Computed values

r²SCAN gives Sc2Hf3Ge4 (Pnma, #62) (remark: the magnetic order is undecided) a largest atom-resolved magnetic moment of 0.14 μ_B, a spontaneous magnetization of 0.06 T, a magnitude of the spin polarization at the Fermi level of 8 % and an energy advantage of parallel spin alignment over the best alternative arrangement of 1 meV per magnetic atom.

r²SCAN predicts that Mo3C2 (Cmcm, #63) has an E_form of -0.03 eV per atom. In experiments on Mo3C2 (phase not stated), the formation enthalpy is -64 kJ/mol.

r2SCAN+rVV10 gives Rb3(SH)2(SeH) (P21/m, #11) a modulus of elasticity in shear of 6 GPa and a modulus of elasticity in tension of 15 GPa.

RPBE gives the (0001) surface plane of Ga2Al7 (R-3m, #166) an energy of adsorption of OH (GGA-RPBE) of 0.32 eV.

r2SCAN+rVV10 gives BiIn2O3F3 (P2/c) a bulk elastic modulus of 94 GPa.

r2SCAN+rVV10 predicts that the (010) surface plane of Ag2In2SiS6 (Cc, #9) has a surface formation energy of 0.70 J/m2.

the study of a defect (r2SCAN, along one configuration coordinate) predicts that selenium-site arsenic in LiCuZnAl2Se2S3 (C2221, #20) has a room-temperature linewidth of the acceptor emission band of 0.37 eV and a defect Huang-Rhys factor S of 13.6.

r²SCAN gives Ba2GaSbO6 (Fm-3m) a V/N of 13.1 Å³ per atom.